First-principles data

According to HSE06 + spin-orbit coupling, yttrium selenide (Y$_2$Se$_3$) (C2/m) has an intrinsic thermopower at 900 K with a scattering rate proportional to the density of states of -317 μV K⁻¹.